monoclinic MgWO4, Co atom occupying a W lattice site, dopant: Co, 12.5%
functional: hybrid DFT (HSE06)
theoretical widest DOS gap near the Fermi level E_F: 2.447 eV
theoretical energy separation between the highest filled and lowest empty states: 2.447 eV
cell spin magnetic moment: 3 μB
highest spin magnetic moment among all atomic sites: 1.036 μB
experiment: undoped MgWO4 (wolframite, P2/c): band gap = 4.06 eV (direct, optical absorption)